First-principles data

Ga5N3P2 (space group R3m) / HSE06 / DOS within ~0.2 eV of EF: 0.033 states/eV per atom
Ag3Ni3O4 (space group R-3m) / PBEsol / DOS within ~0.2 eV of EF: 0.618 states/eV per atom / DOS spin polarization near EF: 12.77 % / max. atomic spin moment ms: 0.262 μ_B
AgCaCuIn (space group F-43m) / PBEsol / DOS within ~0.2 eV of EF: 0.446 states/eV per atom / mean Fermi velocity ⟨vF⟩: 7.758 10⁵ m/s / Voigt–Reuss–Hill shear modulus: 19.06 GPa / Young's modulus E in the Hill approximation: 52.31 GPa / C11: 89.04 GPa / C12: 57.85 GPa
S2V3 (space group I4/mmm), at 3 GPa / HSE06+D3(BJ) / DOS within ~0.2 eV of EF: 0.345 states/eV per atom
Ga2Ni2Sn (space group P-3m1) / LDA / DOS within ~0.2 eV of EF: 0.245 states/eV per atom
AuWZr2 (space group Fm-3m) / BLYP+SOC / DOS within ~0.2 eV of EF: 0.823 states/eV per atom
CuHfSc (space group I4mm) / WC / DOS within ~0.2 eV of EF: 1.315 states/eV per atom / mean Fermi velocity ⟨vF⟩: 2.222 10⁵ m/s
NbTiVW (space group F-43m), at 6 GPa / PBEsol / DOS within ~0.2 eV of EF: 1.565 states/eV per atom / mean Fermi velocity ⟨vF⟩: 4.050 10⁵ m/s
Ge2Sn (space group Imm2) / PBEsol / DOS within ~0.2 eV of EF: 0.052 states/eV per atom
HfNb2C2 (space group Immm) / PBEsol / DOS within ~0.2 eV of EF: 0.306 states/eV per atom / Voigt–Reuss–Hill shear modulus: 137.9 GPa / Young's modulus E in the Hill approximation: 341.4 GPa / Drude plasma energy ħω_p averaged over directions: 4.065 eV / ⟨ρλ⟩ (orientational average): 17.18 10⁻¹⁶ Ω m² / νH: 0.238
4H-Au (space group P63/mmc), started as P63/mmc / HISS+SOC / DOS within ~0.2 eV of EF: 0.243 states/eV per atom
NiSi3Sr2 (space group Pmm2) / r²SCAN / DOS within ~0.2 eV of EF: 0.366 states/eV per atom / Drude plasma energy ħω_p averaged over directions: 3.376 eV / ⟨ρλ⟩ (orientational average): 23.72 10⁻¹⁶ Ω m²
Co2P2Y (space group I4/mmm), -2.4% equibiaxial strain in (100), other strain components zero / OFR2 / DOS within ~0.2 eV of EF: 0.382 states/eV per atom / DOS spin polarization near EF: 4.94 % / max. atomic spin moment ms: 0.634 μ_B / energy difference ΔE with respect to the unstrained lattice: 21.46 meV per atom / average in-plane stress (σxx + σyy)/2 (tensile > 0): -10.61 GPa
Pd5Se2Sn (space group I4/mmm) / GAM / DOS within ~0.2 eV of EF: 0.443 states/eV per atom
SiTiZn2 (space group P4/mmm) / r²SCAN / DOS within ~0.2 eV of EF: 0.275 states/eV per atom / mean Fermi velocity ⟨vF⟩: 6.665 10⁵ m/s
Ti2WAl (space group Fm-3m) / MS2 / DOS within ~0.2 eV of EF: 0.670 states/eV per atom / mean Fermi velocity ⟨vF⟩: 3.268 10⁵ m/s